DFT results

Within MVS, Nb₂WSiGe₅ (space group C2) is found to have a theoretical band gap of 0.00 eV. MgSc₂SiO₆ (space group R-3) was studied in DSH, where its theoretical band gap equals 8.08 eV. Pt₄PdNi (space group Cmmm) was studied in DFT (PBEsol), where its theoretical band gap equals 0.00 eV. Within HSE12, ordered HgSe₀.₇₅S₀.₂₅ (space group Pm) is found to have a theoretical band gap of 2.14 eV. Within MVS, C₆Cl₆ (space group P2₁/c) is found to have a theoretical band gap of 4.06 eV. BaHTeI (space group P6₃mc) was studied in DD-PBE0, where its theoretical band gap equals 3.93 eV. Within GFN1-xTB (tight binding), ZrNb₂WS₈ (space group P3m1) (remark: doubtful: it relaxed to a cell whose proportions differ from the given one's by over 8%) is found to have a theoretical band gap of 0.00 eV. Within HSE12s, Co₂ZrSi₂ (space group I4/mmm) (-3% uniaxial deformation along [100]) is found to have a theoretical band gap of 0.00 eV. Within r2SCAN meta-GGA, Y₃LuS₄Te₂ (space group P1) (ordered C2 structure) is found to have a theoretical band gap of 2.18 eV. Within r2SCAN meta-GGA, Ga₂PtNiN (space group P4/mmm) (under 10 GPa) is found to have a theoretical band gap of 0.00 eV. Within HSE06 hybrid DFT, Na₄BaAs₂ (space group R-3m) (+2% (10-10) biaxial strain) is found to have a theoretical band gap of 1.07 eV. Hg₃Zn₄Te₇ (space group Cm) was studied in r2SCAN meta-GGA, where its theoretical band gap equals 0.63 eV. Within M06, CaGe₂O₅ (space group P-1) is found to have a theoretical band gap of 5.31 eV. C₆H₄F₄I₂N₂ (space group P-1) was studied in HSE06+D3, where its theoretical band gap equals 4.57 eV. Within HSE06 hybrid DFT, ordered In₀.₆Al₀.₄Sb₀.₄As₀.₆ (space group Imm2) (+3% (010) biaxial strain) is found to have a theoretical band gap of 0.35 eV. Within rev-vdW-DF2, POCl₃ (space group Pmn2₁) (under 4.5 GPa) is found to have a theoretical band gap of 4.24 eV. Cs₂PtBi₂ (space group Cmcm) (in the unit cell of Cs₂PtSb₂) was studied in HSE06 hybrid DFT, where its theoretical band gap equals 0.92 eV. Within r2SCAN meta-GGA, ordered AuI₂Br₀.₅Cl₀.₅ (space group Pm) (in the unit cell of Cu₂I₄BrCl) is found to have a theoretical band gap of 0.93 eV. Within HSE06 hybrid DFT, FePt3Ni2 (space group P-1) (C2/m order) is found to have a theoretical band gap of 0.00 eV. Within HSE06 hybrid DFT, SrCa3Mg4 (space group P4/mmm) is found to have a theoretical band gap of 0.00 eV. Within CAM-B3LYP, Fr₂KI₃ (space group P-3m1) (P-3m1 chemical order, 17% hetero-pairs) is found to have a theoretical band gap of 7.03 eV. Hf3Pt2FeAl3 (space group P-62m) was studied in r2SCAN meta-GGA, where its theoretical band gap equals 0.00 eV. Within HSE06 hybrid DFT, Hf₆Bi₂As (space group P-62m) (in the unit cell of Hf₆Sb₂As) is found to have a theoretical band gap of 0.00 eV. Within HSE06 hybrid DFT, CuAgC₄N₆ (space group Amm2) (+2% biaxial (001) strain at constant perpendicular cell length) is found to have a theoretical band gap of 3.71 eV.